Simulation summary

r2SCAN+D3(BJ)-ATM predicts that a (010) slab of Cd2Mg3O5 (space group Immm) (film thickness 4.4 Å) has an E_vac − E_CBM of 3.02 eV.
rev-vdW-DF2 predicts that a free-standing 2D crystal of SeTeW (space group P63mc) (2-layer slab) (remark: doubtful) has an IP of 5.53 eV.
PBE+D3(BJ) gives a free-standing 2D crystal of BiS3Sb (space group C2/m) (1-layer slab) a computed smallest valence-to-conduction band gap at the same k-point of 0.993 eV.
PET-OMat-S+D3(BJ) (machine-learned potential) gives AlKTe2 (space group I4/mcm) a volume per atom of 31.0 Å³ per atom.
PET-MAD-S 1.6 (machine-learned potential) predicts that a (010) slab of HfRu4Si4Sr (space group C2/m) (film thickness 6.2 Å) has a specific surface energy of 2.18 J/m2.
When Nb2O5 (phase not stated) is measured, the band gap is 3.4 eV (approximate). LAK gives R-Nb2O5 (space group C2/m) a computed E_gap of 2.82 eV.
MS2 predicts that a (100) slab of LaTe2 (space group Pma2) (film thickness 6.8 Å) has a WF of 4.07 eV.
DFT-PBE predicts that TiZr (space group P-3m1) (remark: doubtful: it includes the strain energy of another functional's geometry) has a formation energy from the elements of 0.07 eV per atom.
DFT-PBEsol gives a (100) slab of Al3AsP2 (space group I-4m2) (film thickness 5.9 Å) an IP of 5.52 eV.
DFT (LDA) predicts that the (11-20) surface of hexagonal-diamond Ge (space group P63/mmc) (8.0 Å film, hydrogen-capped) (remark: doubtful: it includes the strain energy of another functional's geometry) has a surface energy γ relative to the bulk crystal and gas-phase H2 of 0.308 J/m2.
DFT-PBEsol predicts that a neutral Y interstitial (Y_i) in AlInN4Y2 (space group R3m) (32-atom simulation cell) has a largest displacement magnitude among host-lattice atoms of 2.225 Å.
DFT (LDA) gives Nb at the Ti position (Nb_Ti) in Cl8HfTi (space group P2) (1 of 4 replaced) (remark: doubtful: it includes the strain energy of another functional's geometry) an energy of substitution of 2.04 eV.
DFT-PBEsol predicts that a neutral Y vacancy (V_Y) in Co2Ge2Y (space group I4/mmm) (25-atom simulation cell) (remark: doubtful: the average over energy may be far from the value at the Fermi level itself, and can even change the other way) has a density of states N(E) averaged over approximately EF ± 0.4 eV of 0.649 states/eV per atom.
PET-MAD-S 1.6 (machine-learned potential) predicts that a (0001) slab of Ag3Au (space group P63/mmc) (film thickness 11.8 Å) has a specific surface energy of 0.90 J/m2.
rev-vdW-DF2 predicts that As at the Sn position (As_Sn) (3-fold site) in CPtSiSn (space group R3m) (dopant: As, 25%) has a density of states N(E) averaged over approximately EF ± 0.4 eV of 0.250 states/eV per atom.
DFT (LDA) predicts that a (010) slab of CoNiSi2 (space group Pmc21) (film thickness 5.8 Å) has a density of states N(E) averaged over approximately EF ± 0.2 eV of 0.782 states/eV per atom.
HSEsol gives GeO6Si2 (space group C222) a computed E_gap of 6.47 eV.
DFT-PBE gives a (010) slab of O4SiTi (space group Cmmm) (film thickness 12.7 Å) an E_vac − E_CBM of 6.46 eV.
HSE06@PBE gives a (11-20) slab of GeSi3 (space group R3m) (3.9-Å-thick slab passivated with hydrogen) an IP of 5.46 eV.
DFT-PBE gives a (100) slab of FeMn2Sn (space group Ama2) (film thickness 4.3 Å) a spin polarization around the Fermi energy of -50.30 % and a highest spin moment of any atom of 3.432 μB.
DFT-PBEsol predicts that AsCd2Cl (space group R3m) has a volume per atom of 28.6 Å³ per atom.
DFT (LDA) gives a (11-20) slab of CoFe (space group P-6m2) (film thickness 4.9 Å) (remark: doubtful: it includes the strain energy of another functional's geometry) a specific surface energy of 4.02 J/m2.
DFT (r2SCAN) predicts that a neutral Ga vacancy (V_Ga) (next to 2 S and 2 Te) in Ga2STe2 (space group Cc) (relative to the pure elements, supercell of 40 atoms) (remark: doubtful: it includes the strain energy of another functional's geometry) has an E_f of 2.57 eV.
DFT-PBEsol predicts that HfSiV2 (space group Fm-3m) (remark: doubtful: the average over energy may be far from the value at the Fermi level itself, and can even change the other way) has a density of states N(E) averaged over approximately EF ± 0.4 eV of 1.140 states/eV per atom.
DFT-PBE gives Cd at the Ag position (Cd_Ag) (site 3 of 3) in dyscrasite (Ag3Sb) (space group Pmm2) (dopant: Cd, 8.33%) a cell length a of 3.269 Å, a unit-cell parameter b of 4.751 Å, a cell parameter along the c axis of 5.277 Å, an average nearest-neighbor distance at the 12-coordinate dopant site of 3.090 Å and a volumetric strain based on volume per atom of 1.653 %.
LAK predicts that In at the Sn position (In_Sn) in chalcopyrite As2MgSn (1 of 8 replaced) has a computed largest Eg near the Fermi energy of 1.190 eV and a computed HOMO-LUMO gap of 0.000 eV.
PET-OMat-S (machine-learned potential) predicts that Pb at the Ga position (Pb_Ga) (site 1 of 2) in AlGa2N3 (space group P63mc) (1 of 12 replaced) has an energy of substitution of 4.11 eV.
Experiment gives MoS2 (P63/mmc) an electron mass of 0.85 m_e (approximate, electron-doped surface layer, density of order 1e13 cm-2, ARPES). PBE+D3(BJ) gives 3R-MoS2 an electron band mass of 0.62 m_e.
rev-vdW-DF2 predicts that As substituting for Si (next to 4 Si) in Si3C (space group P-4m2) (under +1.2% of biaxial strain in the (001) plane, 1 in 24) has a density of states N(E) averaged over approximately EF ± 0.4 eV of 0.093 states/eV per atom.
DFT (LDA) gives a (010) slab of MnNiP (space group Pnma) (film thickness 6.9 Å) a computed E_gap of 0.00 eV.
DFT (r2SCAN) predicts that the (001) surface of NaBiF6 (space group Fm-3m) (4.3 Å film) has a mean nearest-neighbour (NN) spacing of 2.036 Å and a separation of the film's two opposite outermost atomic planes of 3.963 Å.
r2SCAN+rVV10 gives C4TaW3 (space group Pmm2) a density of states N(E) averaged over approximately EF ± 0.4 eV of 0.321 states/eV per atom.